1. PaPtO₅ (C2/c): r²SCAN mean atomic volume 14 Å3/atom
2. GaIrBa₂N (P4/mmm): r2SCAN+rVV10 5p orbital population per Ba atom (occupied states) 5.9, barium 5p band centre (filled states only, Fermi level at zero) -13.54 eV, 5d orbital population per Ir atom (occupied states) 7.7, iridium 5d band centre (filled states only, Fermi level at zero) -2.75 eV, 4s orbital population per Ga atom (occupied states) 1.7, gallium 4s band centre (filled states only, Fermi level at zero) -5.66 eV
3. TlRbCsF₃ (P2₁/m): r²SCAN CBM effective mass 0.80 m_0
4. C₁₄H₁₅FN₂O₂S (P-1): r2SCAN+rVV10 convex hull distance ΔE_hull 204 meV per atom, crystal binding energy relative to isolated atoms 4.87 eV atom⁻¹, volumetric mass density 1.50 g/cm³
5. MnHgKBr₆ (P-31c): r2SCAN+U+rVV10 3p orbital population per K atom (occupied states) 6.0, potassium 3p band centre (filled states only, Fermi level at zero) -12.35 eV, 5d orbital population per Hg atom (occupied states) 10, mercury 5d band centre (filled states only, Fermi level at zero) -5.84 eV, 3d orbital population per Mn atom (occupied states) 5.2, manganese 3d band centre (filled states only, Fermi level at zero) -3.79 eV
6. Sn₂PdRuTa₂ (I-42d): r²SCAN avg. Bader charge (Ta) 1.31 e, avg. Bader charge (Ru) -1.40 e, avg. Bader charge (Pd) -1.43 e, avg. Bader charge (Sn) 0.10 e
7. Pd4Pt5Ga4 (I4/m): r²SCAN mean imaginary part of the interband dielectric function from 800 to 2500 nm 47
8. NbTi₅O₁₂ (C2/m): r2SCAN+U partial DOS of Ti 3d states at EF per eV and Ti atom 0.83, partial DOS of Nb 4d states at EF per eV and Nb atom 0.76, partial DOS of O 2p states at EF per eV and O atom 0.024
9. Ba3MgSb2O9 (P63/mmc), 121Sb Mössbauer spectrum: r²SCAN Sb isomer shift δ (vs. InSb) 7.86 mm/s, nuclear quadrupole coupling constant of antimony -0.94 mm/s, Vzz(Sb) 2.13 ×10²¹ V/m², EFG asymmetry parameter η at the Sb site 0.00
10. Cs2IrBrCl5 (I4mm): HSE06 maximum absolute local magnetic moment on Ir (atomic-sphere integration) 0.61 μB
11. CuP (Cmcm): r²SCAN mean atomic volume 15 Å3/atom
12. Ru₁₀Mo₃Sc₃B₄ (Amm2): r²SCAN partial DOS of Sc 3d states at EF per eV and Sc atom 0.20, partial DOS of Mo 4d states at EF per eV and Mo atom 0.35, partial DOS of Ru 4d states at EF per eV and Ru atom 0.30, partial DOS of B 2p states at EF per eV and B atom 0.13
13. Au₂Pd₂Ta (C2/m): r²SCAN average volume of tantalum atoms by Bader partitioning 13.0 Å^3, average volume of palladium atoms by Bader partitioning 15.8 Å^3, average volume of gold atoms by Bader partitioning 17.9 Å^3
14. CaCuCmO₃Cl (P4/nmm): r²SCAN splitting between the top valence band and the next same-spin band 0.00 eV
15. CuNbGe₂ (P4/nmm): r²SCAN partial DOS of Nb 4d states at EF per eV and Nb atom 0.72, partial DOS of Cu 3d states at EF per eV and Cu atom 0.045, partial DOS of Ge 4s states at EF per eV and Ge atom 0.024, partial DOS of Ge 4p states at EF per eV and Ge atom 0.090
16. TlK₂Rb₃F₆ (C2/m): r²SCAN 4p orbital population per Rb atom (occupied states) 6.0, occupied Rb 4p band center relative to the valence band maximum -8.82 eV, 3p orbital population per K atom (occupied states) 6.0, occupied K 3p band center relative to the valence band maximum -11.31 eV, 6s orbital population per Tl atom (occupied states) 1.8, occupied Tl 6s band center relative to the valence band maximum -2.59 eV
17. NiFeZr₂Sb₂ (R3m): HSE06 theoretical minimum vertical gap between the valence and conduction bands 1.58 eV, theoretical Eg^SOC 1.35 eV, theoretical SOC-corrected minimum direct gap 1.58 eV
18. Ru₂Si (I4/mmm): r²SCAN partial DOS of Ru 4d states at EF per eV and Ru atom 1.14, partial DOS of Si 3p states at EF per eV and Si atom 0.11
19. RhMg₄Ca (Pmma): r²SCAN Vzz(Ca) 1.83 ×10²¹ V/m², EFG asymmetry parameter η at the Ca site 0.58, magnitude of e²qQ/h at the Ca site 1.80 MHz, highest nuclear quadrupole resonance frequency of calcium 0.373 MHz, Vzz(Rh) -2.88 ×10²¹ V/m², EFG asymmetry parameter η at the Rh site 0.13
20. CoNaRb₂F₆ (Immm): r2SCAN+U 4p orbital population per Rb atom (occupied states) 6.0, occupied Rb 4p band center relative to the valence band maximum -7.26 eV, 3d orbital population per Co atom (occupied states) 6.6, occupied Co 3d band center relative to the valence band maximum -4.22 eV, 2p orbital population per F atom (occupied states) 5.7, occupied F 2p band center relative to the valence band maximum -1.80 eV
21. NbFeLi₄Te₂O₁₂ (P1): r2SCAN+U mean atomic volume 10 Å3/atom
22. Zn₂Pd₂Mg₇ (C2/m): r²SCAN average volume of magnesium atoms by Bader partitioning 8.0 Å^3, average volume of palladium atoms by Bader partitioning 42.3 Å^3, average volume of zinc atoms by Bader partitioning 29.8 Å^3
23. C₄H₈Cl₂O (C2/c): r2SCAN+rVV10 shifted to the HSE06 gap refractive index for 589 nm light polarised parallel to the b-axis 1.56, refractive index for 589 nm light polarised at an angle of 10° to the a-axis 1.57, refractive index (589 nm, 35° from c) 1.62
24. double perovskite NbInCa₂O₆: r2SCAN shifted to the HSE06 gap refractive index extrapolated to infinite wavelength 2.04, high-frequency relative permittivity 4.15, refractive index at a wavelength of 589 nm 2.09, long-wavelength refractive-index anisotropy 0.020, birefringence at 589 nm 0.023, Abbe value 31